Calculated properties

Task: estimate the ωB97M-V/SMD//B3LYP-D4 result for Ti–O bond rupture upon OH⁻ attack on the Ti-silicate model compound Ti(OSiH3)2(OH)-OSiH3 in aqueous media (3 further explicit waters, etchant at 1 mol/L, hydrolysis) (remark: this method missed its lab check; the metal has fewer neighbors than in many solids, so may react far more easily than its film; the metal may hold too few waters; ωB97M-V's barriers on metals are below measured ones; forms with a further bridge, which can be much lower, were left out).
Answer: ΔG‡ at 25 °C (maximum rise in G from the reactants or any prior minimum) 30.0 kJ mol⁻¹ and per-bond log10 TST rate (rate in s⁻¹) for 1 M etchant at T = 25 °C 7.5

Task: estimate the r²SCAN-D4//ωB97X-D3(BJ) result for the gas-phase dissociative ionization e⁻ + Ni(OH)(dmap) → Ni(OH)⁺ + dmap + 2 e⁻ (dmap: 1-dimethylamino-2-propoxo) (remark: not checked against measurements).
Answer: reaction threshold energy from thermochemistry at 0 K 12.77 eV

Q: What does HSE06 ΔSCF on r²SCAN+rVV10 geometries give for a C atom (in C2H5Zn; bonded to 2 H, C and Zn) of the adsorbed product of the step O-H* + ZnEt2 → O-ZnEt* + C2H6 on hydroxylated monoclinic HfO2(-111), with 2.3 terminal OH, 2.3 bridging OH and 2.3 H2O per nm² (coverage 0.76 per nm²) (remark: its lab check passed, but had no case like this; the product may have lower forms)?
A: The C 1s binding energy (referenced to the vacuum level of the adsorbate-free surface, calibrated to one measured line) is 288.54 eV.

Task: estimate the HSE06 result for P incorporated on the Zn sublattice (PZn) in zinc-blende ZnTe (charge +1) (remark: from a small supercell, whose images affect the defect strongly).
Answer: diagonal element of the isotropic on-site force-constant matrix of P 6.1 eV/Å²

Q: What does HSE06 on r²SCAN geometries give for an O atom (bonded to 3 In; 3.30 Å from the defect) at interstitial H (charge -1; as H on metal; nearest metals Ga at 1.6 Å, Ga at 1.9 Å, Zn at 3.1 Å, In at 3.1 Å and Ga at 3.4 Å) in amorphous oxide with a metal composition of In:Ga:Zn = 2:1:2 (remark: such values missed their lab check; a learned potential made the glass; usually not the lowest form at this charge; includes a lasting rearrangement of the glass)?
A: The nuclear quadrupole coupling constant C_Q of ¹⁷O is 4.14 MHz.

Q: What does transition-state theory on PBEsol give for an adsorbed Fe monomer at a type-B step (triangular microfacet) on Pt(111) (remark: the same calculation in r2SCAN+rVV10 missed its lab check on barriers; the prefactor is assumed, and may be tenfold off)?
A: The rate constant k(25 °C) per path for descent of the step by the exchange mechanism is 110000 s⁻¹, the rate constant k(100 °C) per path for descent of the step by the exchange mechanism is 3.5e+06 s⁻¹, the rate constant k(250 °C) per path for descent of the step by the exchange mechanism is 1.8e+08 s⁻¹ and the rate constant k(400 °C) per path for descent of the step by the exchange mechanism is 1.6e+09 s⁻¹.

Q: What does TASK on r²SCAN geometries give for GaAlAs2 in the P-4m2 structure with 1.56% substitution of As by Si (3.4×10²⁰ cm⁻³) (ordered alloy, periodic array of neutral dopants, at the undoped r2SCAN lattice, no spin-orbit coupling) (remark: not checked against measurements)?
A: The Γ-valley energy relative to the conduction band minimum in the undoped host is 0.161 eV, the Γ-valley energy relative to the conduction band edge (doped minus undoped) is 0.004 eV, the energy of the conduction valley at 0.94 along Γ→M above the CBM, undoped host is 0.354 eV and the doping-induced change in the energy of the conduction valley at 0.94 of the way along Γ→M relative to the CBM is -0.013 eV.

Task: estimate the r²SCAN+rVV10//rev-vdW-DF2 result for the elementary step PF3* + * → PF2* + F* on Rh(100) (remark: not checked against measurements).
Answer: reaction energy at infinite separation of the adsorbed species -0.06 eV

Task: estimate the HSE06 result for monoclinic (P21/c) Hf0.5Zr0.5O2 with Ba on 6.25% of the cation sites and W on 6.25% of the cation sites (stress-free, one quasi-random Hf14Zr14Ba2W2O64 cell).
Answer: average clamped static dielectric constant 23.0, smallest principal component of the clamped static dielectric tensor 18.2, intermediate principal static κ at fixed strain 22.7 and highest principal static k value at fixed strain 28.2

Task: estimate the r²SCAN+rVV10//rev-vdW-DF2 result for solid Tb(C5H4SiMe3)3 (C5H4SiMe3 has SMILES C[Si](C)(C)c1cc[cH-]c1) (molecular crystal, space group Pbca, 8 formula units per primitive cell) (remark: the same calculation in rev-vdW-DF2 missed its lab check on differences between like compounds).
Answer: electronic energy change on sublimation (no vibrational terms) 154.6 kJ mol⁻¹ and ΔH_subl at 298 K (est., static energy less 2RT) 149.7 kJ mol⁻¹

Task: estimate the r²SCAN+rVV10 on rev-vdW-DF2 geometries result for an ordered monolayer of the carboxylic acid C13H10O2 (R-COOH → RCOO* + ½ H2, R = biphenyl-4-yl) on clean Ir(111) (4.49 molecules per nm², 2 per cell) (remark: this kind of calculation missed its lab check; such changes were mostly too negative).
Answer: WF shift vs. uncoated substrate -2.48 eV

Task: estimate the HSE06 result for polar orthorhombic (Pca21) Hf0.5Zr0.5O2 with Sr on 3.12% of the cation sites, compensating vacancies on 1.56% of the O sites and uncompensated vacancies on 3.12% of the O sites (stress-free, one quasi-random Zr16Hf15SrO61 cell) (remark: not checked against measurements).
Answer: Hill-averaged bulk modulus 199 GPa and Hill-averaged shear modulus 101 GPa

Q: What does DD-PBE0 on HSE06 geometries give for Pt on Ge's site in diamond-cubic Ge in Fd-3m (at the measured lattice, charge +1, spin 1/2, about C3v symmetry, nucleus: Ge with 4 Ge at 2.44 to 2.46 Å, 4.05 Å from the atom with the most spin, mean of 3 alike) (remark: sensitive to the k-mesh)?
A: The site spin magnetisation (Voronoi-cell integration) is 0.035 electrons.

Task: estimate the binary-encounter-Bethe (BEB) theory on Hartree-Fock orbitals with an ωB97M-V threshold result for gaseous SiH2(py) (name: dihydrido(pyridine)silicon) (remark: this method missed its lab check).
Answer: maximum total electron-impact ionization cross section 16.5 Å²

Task: estimate the rev-vdW-DF2 result for the band of the symmetric C-H stretch of CH3 bonded to Al (one mode per cell) at the reacting site after the step AlMe3 → AlMe2* + Me* on bare Mo(110) (1.1 nm² cell) (remark: such values missed their lab check in r2SCAN+rVV10; the product may have lower forms).
Answer: harmonic vibrational wavenumber ν̃ 2919 cm⁻¹

Q: What does binary-encounter-Bethe (BEB) theory on G0W0 levels//ωB97X-D3(BJ) give for gaseous Ir(SiH3)(CO)2 (name: dicarbonyl(silyl)iridium) (remark: not checked against measurements)?
A: The maximum total electron-impact ionization cross section is 17.8 Å² and the position of the maximum in the electron ionisation cross-section is 74 eV.

Q: What does r²SCAN+rVV10 give for an I atom (in HfI2; bonded to Hf, and to Ni of the surface; one of 2 alike) of reacted HfI4 (split into HfI2 (on Ni and Si), I (on Ni) and I (on Si)) on clean NiSi(010) (Pnma setting, b the shortest axis) (coverage 0.89 per nm²) (remark: the thin slab distorts; the surface is metastable, as it has a lower form; other products may be lower)?
A: The length of the I–Hf bond is 2.85 Å, the interatomic distance of the I-Ni bond (adsorbate to substrate) is 2.81 Å and the height relative to the topmost heavy atom of the surface before adsorption is 2.6 Å.

Task: estimate the HSE06 + transition-state theory with r²SCAN prefactors result for interstitial H in amorphous In-Ge oxide (In:Ge = 5:1) (155-atom sample no. 4) (remark: a learned potential made the glass; the activation energy is too high, to judge by measurements on In-Ga-Zn oxides).
Answer: log₁₀ D_q (cm² s⁻¹), q = +1, at 100 °C -16.9, log₁₀ D_q (cm² s⁻¹), q = +1, at 200 °C -13.7, log₁₀ D_q (cm² s⁻¹), q = +1, at 300 °C -11.7 and log₁₀ D_q (cm² s⁻¹), q = +1, at 400 °C -10.2

Q: What does r²SCAN+rVV10 give for Au incorporated on the Mg sublattice (AuMg) in ZnMgSe2 in P-4m2 (an ordered alloy)?
A: The Bader charge on Au for defect charge state q = -1 is -0.01 e.

Q: What does LAK on r²SCAN geometries give for an O atom (bonded to 3 Ga; 2.50 Å from the defect) at interstitial H (charge -1; as a hydroxyl; nearest metals Ga at 2.3 Å, Ga at 2.5 Å, Ga at 2.7 Å, Ga at 2.8 Å and Ga at 3.0 Å) in amorphous form of Ga2O3 (remark: such values missed their lab check; a learned potential made the glass; metals trap two of the electrons; includes a lasting rearrangement of the glass; the sign means little, as η is near 1)?
A: The nuclear quadrupole coupling constant C_Q of ¹⁷O is -5.08 MHz.

Task: estimate the LC-ωPBE-D3(BJ)/SMD//B3LYP-D4 result for the wet-etch step in which H3PO4 in water breaks the Ti-O bond of the TiO2 cluster model Ti(OH)F2-OTi(OH)3 (3 further explicit waters, etchant at 1 mol/L, a path on which the metal first binds the new group) (remark: this method missed its lab check; the change with temperature is unreliable; the metal has fewer neighbors than in many solids, so may react far more easily than its film; the metal may hold too few waters; ωB97M-V's barriers on metals are below measured ones; forms with a further bridge, which can be much lower, were left out).
Answer: per-bond log10 TST rate (rate in s⁻¹) for 1 M etchant at T = 80 °C 4.5 and per-bond log10 TST rate (rate in s⁻¹) for 1 M etchant at T = 160 °C 5.9

Task: estimate the r²SCAN+rVV10 result for initially bare Ag(111), after adsorbing 10.4 H per nm² (0.86 nm² cell) (remark: from a provisional projection).
Answer: avg. ICOHP (Ag–Ag back bonds, intact), before modification, surface Ag binding 2 added H -0.62 eV and avg. ICOHP (Ag–Ag back bonds, intact), after modification, surface Ag bound to 2 added H -0.54 eV

Task: estimate the r²SCAN+rVV10 result for β-Si3N4(0001) with 6.0 OH and 6.0 NH per nm², after adsorbing 5.3 HF per nm² (1.50 nm² cell) (remark: a rebuilt layer, which a real surface needn't reach; the starting surface has a lower form).
Answer: shift of the vacuum level from the unmodified surface, relative to the potential deep in the slab -1.10 eV

Q: What does optB86b-vdW on r²SCAN geometries give for Li in solid solution in W in Pm-3n (remark: the same calculation in r2SCAN missed its lab check on differences between solutes)?
A: The equilibrium activation energy for diffusion by the vacancy mechanism, relative to its most stable site is 5.85 eV.

Task: estimate the r²SCAN with semicore states result for a Ga atom (bonded to 4 O at 1.82 to 1.86 Å) (the higher in coupling of 2 such) in amorphous oxide with a metal composition of In:Ga:Zn = 1:4:1 (defect-free, quenched sample 7) (remark: such values missed their lab check; a learned potential made the glass).
Answer: NQCC C_Q for Ga-71 9.7 MHz

Q: What does detailed balance with unit sticking on RPBE//rev-vdW-DF2 give for CH2CCHCCH on the (001) face of Al/Cu-terminated η2-CuAl in the b < c < a setting (remark: the same calculation in rev-vdW-DF2 missed its lab check on binding energies)?
A: The lg(k_des/s⁻¹) at T = 200 °C is 0.1, the lg(k_des/s⁻¹) at T = 300 °C is 3.5 and the lg(k_des/s⁻¹) at T = 400 °C is 5.9.

Q: What does PBE0-D3(BJ)/SMD//B3LYP-D4 give for the reaction in water in which H2O2 oxidizes the Si–H bond of Si(SiH3)3–H (a molecular model of silicon) (no further explicit waters, etchant at 1 mol/L, one-step oxidation) (remark: this method missed its lab check; a closed shell was kept, though an open one is lower; B3LYP-D4 and ωB97M-V disagree, so the saddle may be misplaced)?
A: The ΔG‡ at 25 °C (maximum rise in G from the reactants or any prior minimum) is 141.9 kJ mol⁻¹ and the per-bond log10 TST rate (rate in s⁻¹) for 1 M etchant at T = 25 °C is -12.1.

Q: What does ωB97M-V without VV10//ωB97X-D3(BJ) give for gaseous FeCpEt(CO)2 (name: dicarbonyl(cyclopentadienyl)(ethyl)iron) (remark: not checked against measurements)?
A: The mean static electronic polarisability is 19.5 Å^3.

Q: What does DD-PBE0 on HSE06 geometries give for Ga on Ge's site in rutile GeO2 in P42/mnm (charge 0, spin 1/2, about Cs symmetry, nucleus: O with 3 Ge at 1.89 to 1.90 Å, 2.64 Å from the atom with the most spin, mean of 2 alike)?
A: The ¹⁷O isotropic hyperfine coupling constant is -4.05 MHz, the electron–nuclear dipolar coupling constant T for ¹⁷O (A∥ = A_iso + 2T) is -5.83 MHz, the ¹⁷O quadrupole coupling constant is 7.62 MHz and the site spin magnetisation (Voronoi-cell integration) is 0.029 electrons.

Q: What does HSE06 on r²SCAN+rVV10 geometries give for erbium-doped ZrO2 in the polar Pca2_1 phase, Er on 6.25% of cation sites with compensating V_O on 1.56% of O sites ((111) film at +2% biaxial strain, one quasi-random Zr30Er2O63 cell, uniform polarization reversal with the polar and spacer layers swapping roles) (remark: 4f levels left out)?
A: The calculated energy band gap (at the transition state) is 5.13 eV.

Q: What does HSE06 give for Au on Ga's site in zinc-blende GaP in F-43m (charge -1, spin 1/2, about Cs symmetry, nucleus: P with 4 Ga at 2.36 to 2.38 Å, 3.85 Å from the atom with the most spin, mean of 2 alike)?
A: The site spin magnetisation (Voronoi-cell integration) is 0.032 electrons, the spin-up minus spin-down s occupation in the atom's PAW sphere is 0.002 electrons and the p contribution to the site's PAW-sphere spin magnetisation is 0.019 electrons.

Task: estimate the transition-state theory with Eckart tunneling on ωB97M-V//ωB97X-D3(BJ) result for the gas-phase ligand exchange Ti(CH3)Cl3 + SiH3N(CH3)2 → Ti(N(CH3)2)Cl3 + SiH3CH3 (remark: not checked against measurements).
Answer: common logarithm of the limiting high-pressure reaction probability per collision at 100 °C -17.8, common logarithm of the limiting high-pressure reaction probability per collision at 200 °C -15.8, common logarithm of the limiting high-pressure reaction probability per collision at 300 °C -14.4 and common logarithm of the limiting high-pressure reaction probability per collision at 400 °C -13.4